Q: What does PBEsol give for Zn<sub>6</sub>Se<sub>2</sub>Te<sub>3</sub>S (C2)?
A: The mean distance from the Zn site to its 6 nearest neighbours is 2.747 Å.

Q: What does r2SCAN give for MgPbZnSnTe<sub>4</sub> (P2/m)?
A: The mean distance from the Zn site to its 6 nearest neighbours is 2.927 Å.

Task: estimate the r2SCAN result for MgZnS<sub>2</sub> (I4<sub>1</sub>/amd) (in the unit cell of MgCdS<sub>2</sub>).
Answer: mean distance from the Zn site to its 6 nearest neighbours 2.650 Å

Task: estimate the PBEsol result for ZnHgBi<sub>2</sub>As<sub>2</sub> (Pm).
Answer: mean distance from the Zn site to its 6 nearest neighbours 2.809 Å